Calculated properties

PBE0-D3(BJ)/SMD//B3LYP-D4 run on aqueous-phase rupture of the Si–O linkage by the OH⁻ ion in a silylated oxide or low-permittivity film modeled as the cluster Si(OH)₃-OSi(CH₃)₃, 3 further explicit waters, etchant at 1 mol/L, associative path (remark: this method missed its lab check; the change with temperature is unreliable) finished: log10(k_Eyring/s⁻¹) per bond at 80 °C with 1 mol/L etchant = 4.0
LC-ωPBE-D3(BJ)/SMD//B3LYP-D4 run on reaction SiF₃-SiH₂OH + H2O (Si-Si cleavage, aqueous, Si cluster model), 3 further explicit waters, in pure water, associative path (remark: this method missed its lab check; the change with temperature is unreliable) finished: common logarithm of the transition-state theory (TST) rate per bond per second in pure water at 80 °C = -4.2, common logarithm of the transition-state theory (TST) rate per bond per second in pure water at 160 °C = -2.6
ωB97M-V/C-PCM//B3LYP-D4 run on GeH(GeH₃)₂-GeH₃ + H₂O₂ reaction in water (Ge–Ge bond oxidation, Ge cluster model), 3 further explicit waters, etchant at 1 mol/L, one-step oxidation (remark: this method missed its lab check; ωB97M-V's barriers for Ge and SiGe are far above those from measured etch rates) finished: log10(k_Eyring/s⁻¹) per bond at 25 °C with 1 mol/L etchant = -18.3
r2SCAN-D4/SMD//B3LYP-D4 run on Si(SiH₃)F₂-H cluster (silicon model) with its Si-H bond oxidized by peracetic acid and HF in aqueous solution, 3 further explicit waters, etchant at 1 mol/L, its parts already together, multistep oxidation (remark: this method missed its lab check; the change with temperature is unreliable) finished: log10 of the per-bond transition state theory rate in s⁻¹ at 80 °C with 1 M preformed etchant complex = 7.4
ωB97M-V/C-PCM//B3LYP-D4 run on the aqueous cleavage of the Si-Ge bond of Si(GeH3)(OH)2-GeH3 (a cluster model of SiGe) by HF2⁻, 4 further explicit waters, etchant at 1 mol/L, associative path (remark: this method missed its lab check; the change with temperature is unreliable; ωB97M-V's barriers for Ge and SiGe are far above those from measured etch rates) finished: log10(k_Eyring/s⁻¹) per bond at 80 °C with 1 mol/L etchant = 5.6
PBE0-D3(BJ)/SMD//B3LYP-D4 run on the aqueous cleavage of the Si-O bond of Si(GeH3)3-OH (a cluster model of SiGe) by HF, 3 further explicit waters, etchant at 1 mol/L, associative path (remark: this method missed its lab check; the change with temperature is unreliable) finished: log10(k_Eyring/s⁻¹) per bond at 80 °C with 1 mol/L etchant = 1.8
r2SCAN-D4/SMD//B3LYP-D4 run on cleavage of the Si–O bond by HF in water for the Si(OH)₂F-OSi(OH)₃ cluster model of SiO₂, 4 further explicit waters, etchant at 1 mol/L, associative path (remark: this method missed its lab check; the change with temperature is unreliable) finished: log10(k_Eyring/s⁻¹) per bond at 80 °C with 1 mol/L etchant = 5.9
ωB97M-V/C-PCM//B3LYP-D4 run on Ga–N oxidation by Br₂(aq) in GaN modeled as the GaCl₂(H₂O)-NH₂ cluster, 3 further explicit waters, etchant at 1 mol/L, multistep oxidation (remark: this method missed its lab check; the change with temperature is unreliable; a lower path may exist; rough, as its top isn't a saddle; the metal has fewer neighbors than in many solids, so may react far more easily than its film; the metal may hold too few waters; ωB97M-V's barriers on metals are below measured ones) finished: log10(k_Eyring/s⁻¹) per bond at 80 °C with 1 mol/L etchant = -1.0
ωB97M-V/C-PCM//B3LYP-D4 run on Zr-O bond scission in ZrF₃-OSi(OH)₃ (Zr silicate cluster model) by aqueous HF in the presence of H₃O⁺, 3 further explicit waters, etchant at 1 mol/L, its parts already together, a path on which the metal first binds the new group (remark: this method missed its lab check; the change with temperature is unreliable; the metal has fewer neighbors than in many solids, so may react far more easily than its film; the metal may hold too few waters; ωB97M-V's barriers on metals are below measured ones; forms with a further bridge, which can be much lower, were left out) finished: log10 of the per-bond transition state theory rate in s⁻¹ at 80 °C with 1 M preformed etchant complex = 8.7
ωB97M-V/C-PCM//B3LYP-D4 run on OH⁻ cleavage of Si-O in Si(C₆H₅)(OH)₂-OSiH₃(aq), a cluster model of a low-κ film or a silane monolayer, 3 further explicit waters, etchant at 1 mol/L, associative path (remark: this method missed its lab check; the change with temperature is unreliable) finished: log10(k_Eyring/s⁻¹) per bond at 80 °C with 1 mol/L etchant = 6.2
LC-ωPBE-D3(BJ)/SMD//B3LYP-D4 run on In–As bond scission in In(OH)₂(H₂O)-AsH₂, a molecular model of InAs, via acidic hydrolysis with H₃O⁺ in water, 3 further explicit waters, etchant at 1 mol/L, hydrolysis (remark: this method missed its lab check; the metal has fewer neighbors than in many solids, so may react far more easily than its film; the metal may hold too few waters; ωB97M-V's barriers on metals are below measured ones) finished: log10(k_Eyring/s⁻¹) per bond at 25 °C with 1 mol/L etchant = -1.2
PBE0-D3(BJ)/SMD//B3LYP-D4 run on oxidative attack by aqueous Cl₂ on the Ge–H bond of the Ge model cluster GeH(GeH₃)₂-H, 3 further explicit waters, etchant at 1 mol/L, one-step oxidation (remark: this method missed its lab check; the change with temperature is unreliable; rough, as its top isn't a saddle; ωB97M-V's barriers for Ge and SiGe are far above those from measured etch rates) finished: log10(k_Eyring/s⁻¹) per bond at 80 °C with 1 mol/L etchant = 8.0
LC-ωPBE-D3(BJ)/SMD//B3LYP-D4 run on Ge–H bond oxidation by peracetic acid (PAA) in water for the Ge(GeH₃)(SiH₃)₂-H cluster model of SiGe, 3 further explicit waters, etchant at 1 mol/L, one-step oxidation (remark: this method missed its lab check; the change with temperature is unreliable; B3LYP-D4 and ωB97M-V disagree, so the saddle may be misplaced; ωB97M-V's barriers for Ge and SiGe are far above those from measured etch rates) finished: log10(k_Eyring/s⁻¹) per bond at 80 °C with 1 mol/L etchant = -8.8
r2SCAN-D4/SMD//B3LYP-D4 run on Si-O hydrolysis of SiF₃-OAl(OH)₂(H₂O)(aq) by H2O (Al silicate cluster), 3 further explicit waters, in pure water, associative path (remark: this method missed its lab check; the change with temperature is unreliable; the metal has fewer neighbors than in many solids, so may react far more easily than its film; the metal may hold too few waters; forms with a further bridge, which can be much lower, were left out) finished: common logarithm of the transition-state theory (TST) rate per bond per second in pure water at 80 °C = 6.7, common logarithm of the transition-state theory (TST) rate per bond per second in pure water at 160 °C = 7.8
LC-ωPBE-D3(BJ)/SMD//B3LYP-D4 run on Si-Si bond scission of SiF₃-SiF₃ by water in aqueous solution (silicon cluster model), 3 further explicit waters, in pure water, associative path (remark: this method missed its lab check; the change with temperature is unreliable) finished: common logarithm of the transition-state theory (TST) rate per bond per second in pure water at 80 °C = 2.3, common logarithm of the transition-state theory (TST) rate per bond per second in pure water at 160 °C = 4.3
r2SCAN-D4/SMD//B3LYP-D4 run on Si–Ge oxidation by H₂O₂(aq) in SiGe modeled as the Si(GeH₃)(OH)₂-GeH₃ cluster, no further explicit waters, etchant at 1 mol/L, one-step oxidation (remark: this method missed its lab check; the change with temperature is unreliable; ωB97M-V's barriers for Ge and SiGe are far above those from measured etch rates) finished: log10(k_Eyring/s⁻¹) per bond at 80 °C with 1 mol/L etchant = 1.5
ωB97M-V/C-PCM//B3LYP-D4 run on acid-hydrolytic Si-H bond rupture in the SiH₂(GeH₃)-H cluster of SiGe with H₃O⁺ in water, 3 further explicit waters, etchant at 1 mol/L, direct path with no adduct (remark: this method missed its lab check; the change with temperature is unreliable; probably too high, as the hydronium must stay beside the bond) finished: log10(k_Eyring/s⁻¹) per bond at 80 °C with 1 mol/L etchant = -8.0, log10(k_Eyring/s⁻¹) per bond at 160 °C with 1 mol/L etchant = -5.8
DLPNO-CCSD(T)/CBS//B3LYP-D4 plus ωB97M-V/SMD solvation run on the aqueous oxidation of the Si-H bond of SiH2(GeH3)-H (a cluster model of SiGe) by ClO⁻, 3 further explicit waters, etchant at 1 mol/L, multistep oxidation (remark: this method missed its lab check; the change with temperature is unreliable; only the oxidant's O transfer was searched, and its Cl transfer may be much faster) finished: log10(k_Eyring/s⁻¹) per bond at 80 °C with 1 mol/L etchant = -0.4
PBE0-D3(BJ)/SMD//B3LYP-D4 run on aqueous cleavage of the Hf-O bond of Hf(OH)3-OY(OH)2(H2O) (a cluster model of doped or mixed HfO2) by acid hydrolysis with H3O⁺, 3 further explicit waters, etchant at 1 mol/L, hydrolysis (remark: this method missed its lab check; the change with temperature is unreliable; the metal has fewer neighbors than in many solids, so may react far more easily than its film; the metal may hold too few waters; ωB97M-V's barriers on metals are below measured ones; forms with a further bridge, which can be much lower, were left out) finished: log10(k_Eyring/s⁻¹) per bond at 80 °C with 1 mol/L etchant = 6.9, log10(k_Eyring/s⁻¹) per bond at 160 °C with 1 mol/L etchant = 8.0
LC-ωPBE-D3(BJ)/SMD//B3LYP-D4 run on cleavage of the Ge–O bond by aqueous F⁻ in the Ge(OH)₃-OGe(OH)₃ cluster model of GeO₂, 1 further explicit water, etchant at 1 mol/L, associative path (remark: this method missed its lab check; the change with temperature is unreliable; with so few waters the barrier may be far off) finished: log10(k_Eyring/s⁻¹) per bond at 80 °C with 1 mol/L etchant = 3.8
PBE0-D3(BJ)/SMD//B3LYP-D4 run on Zn–Te oxidation by H₂O₂(aq) in ZnTe modeled as the Zn(OH)(H₂O)₂-TeH cluster, 3 further explicit waters, etchant at 1 mol/L, multistep oxidation (remark: this method missed its lab check; the change with temperature is unreliable; the metal has fewer neighbors than in many solids, so may react far more easily than its film; the metal may hold too few waters; ωB97M-V's barriers on metals are below measured ones) finished: log10(k_Eyring/s⁻¹) per bond at 80 °C with 1 mol/L etchant = 0.1
r2SCAN-D4/SMD//B3LYP-D4 run on the aqueous cleavage of the Ge-O bond of Ge(OH)F2-OSiH3 (a cluster model of SiGe's oxide) by H2O2 (keeping its O-O bond), 3 further explicit waters, etchant at 1 mol/L, associative path (remark: this method missed its lab check; the change with temperature is unreliable; another of the molecules may react from a side branch more easily) finished: log10(k_Eyring/s⁻¹) per bond at 80 °C with 1 mol/L etchant = 8.4
ωB97M-V/C-PCM//B3LYP-D4 run on aqueous-phase oxidation of SiH(SiH₃)₂-SiH₃ (a model cluster for silicon) by HO₂⁻ at the Si-Si bond, 1 further explicit water, etchant at 1 mol/L, multistep oxidation (remark: this method missed its lab check; the change with temperature is unreliable; with so few waters the barrier may be far off) finished: log10(k_Eyring/s⁻¹) per bond at 80 °C with 1 mol/L etchant = 8.9
LC-ωPBE-D3(BJ)/SMD//B3LYP-D4 run on aqueous cleavage of the B-O bond of B(OH)F-OSi(OH)₃ (a cluster model of borosilicate glass) by HF₂⁻ with NH₄⁺, 3 further explicit waters, etchant at 1 mol/L, its parts already together, associative path (remark: this method missed its lab check; the change with temperature is unreliable; rough, as its top isn't a saddle) finished: log10 of the per-bond transition state theory rate in s⁻¹ at 80 °C with 1 M preformed etchant complex = 4.5
r2SCAN-D4/SMD//B3LYP-D4 run on Ge–Si bond oxidation reaction between GeH₃-SiH₃ (cluster representation of SiGe) and the aqueous H₂O₂/NH₃ system, 3 further explicit waters, etchant at 1 mol/L, its parts already together, multistep oxidation (remark: this method missed its lab check; the change with temperature is unreliable; ωB97M-V's barriers for Ge and SiGe are far above those from measured etch rates) finished: log10 of the per-bond transition state theory rate in s⁻¹ at 80 °C with 1 M preformed etchant complex = 3.4
r2SCAN-D4/SMD//B3LYP-D4 run on aqueous H₂O₂ oxidation of the Ge–H bond in the SiGe model cluster Ge(SiH₃)₂(OH)–H, 3 further explicit waters, etchant at 1 mol/L, multistep oxidation (remark: this method missed its lab check; the change with temperature is unreliable; ωB97M-V's barriers for Ge and SiGe are far above those from measured etch rates) finished: log10(k_Eyring/s⁻¹) per bond at 80 °C with 1 mol/L etchant = -5.4
LC-ωPBE-D3(BJ)/SMD//B3LYP-D4 run on SiF₃-N(SiH₃)₂ + H₃PO₄ reaction in water (Si–N bond breaking, silicon nitride cluster model), no further explicit waters, etchant at 1 mol/L, associative path (remark: this method missed its lab check; the change with temperature is unreliable; ωB97M-V's Si-N barriers are far below those from measured etch rates) finished: log10(k_Eyring/s⁻¹) per bond at 80 °C with 1 mol/L etchant = 6.2, log10(k_Eyring/s⁻¹) per bond at 160 °C with 1 mol/L etchant = 5.7
PBE0-D3(BJ)/SMD//B3LYP-D4 run on the aqueous cleavage of the Ge-Ge bond of Ge(OH)2-Ge on an edge of a ten-atom cage cut from germanium and capped with H, as on a (100) face (a cluster model of germanium) by F⁻, 3 further explicit waters, etchant at 1 mol/L, associative path (remark: this method missed its lab check; the change with temperature is unreliable; ωB97M-V's barriers for Ge and SiGe are far above those from measured etch rates) finished: log10(k_Eyring/s⁻¹) per bond at 80 °C with 1 mol/L etchant = -6.4
r2SCAN-D4/SMD//B3LYP-D4 run on Zr–N bond-breaking step in wet etching of surface-oxidized zirconium nitride by aqueous HF with H₃O⁺ (ZrF₃-NHZr(OH)₃ cluster), 3 further explicit waters, etchant at 1 mol/L, its parts already together, a path on which the metal first binds the new group (remark: this method missed its lab check; the change with temperature is unreliable; the metal has fewer neighbors than in many solids, so may react far more easily than its film; the metal may hold too few waters; ωB97M-V's barriers on metals are below measured ones; forms with a further bridge, which can be much lower, were left out) finished: log10 of the per-bond transition state theory rate in s⁻¹ at 80 °C with 1 M preformed etchant complex = 6.2
PBE0-D3(BJ)/SMD//B3LYP-D4 run on HF₂⁻ attack on the Si–N bond of Si(SiH₃)₃–NHSiH₃ (SiRN cluster model) in water, 3 further explicit waters, etchant at 1 mol/L, associative path (remark: this method missed its lab check; the change with temperature is unreliable; ωB97M-V's Si-N barriers are far below those from measured etch rates) finished: log10(k_Eyring/s⁻¹) per bond at 80 °C with 1 mol/L etchant = 3.3
ωB97M-V/C-PCM//B3LYP-D4 run on the aqueous cleavage of the Sc-O bond of ScCl2(H2O)-OSc(OH)2(H2O) (a cluster model of Sc2O3) by HF with H3O⁺, 3 further explicit waters, etchant at 1 mol/L, its parts already together, a path on which the metal first binds the new group (remark: this method missed its lab check; the change with temperature is unreliable; the metal has fewer neighbors than in many solids, so may react far more easily than its film; the metal may hold too few waters; ωB97M-V's barriers on metals are below measured ones; forms with a further bridge, which can be much lower, were left out) finished: log10 of the per-bond transition state theory rate in s⁻¹ at 80 °C with 1 M preformed etchant complex = 7.6
LC-ωPBE-D3(BJ)/SMD//B3LYP-D4 run on the aqueous cleavage of the Sn-O bond of Sn(CH3)(OH)2-OSn(OH)2CH3 (a cluster model of a tin-oxo resist) by two HF, 3 further explicit waters, etchant at 1 mol/L, its parts already together, a path on which the metal first binds the new group (remark: this method missed its lab check; the change with temperature is unreliable; the metal has fewer neighbors than in many solids, so may react far more easily than its film; the metal may hold too few waters; ωB97M-V's barriers on metals are below measured ones; forms with a further bridge, which can be much lower, were left out) finished: log10 of the per-bond transition state theory rate in s⁻¹ at 80 °C with 1 M preformed etchant complex = 7.1